Simulation summary

With ωB97X-D3(BJ), we obtain for the reaction of NbCl5 with PH3 to form Nb(PH2)Cl4 and HCl in the gas phase a Nb-P distance (new bond in the first product) of 2.46 Å, a Nb-P Mayer bond order (new bond in the first product) of 1.17, a Hirshfeld charge on the Nb in the first product of 0.66 e, a H-Cl distance (new bond in the second product) of 1.28 Å and a H-Cl Mayer bond order (new bond in the second product) of 0.99.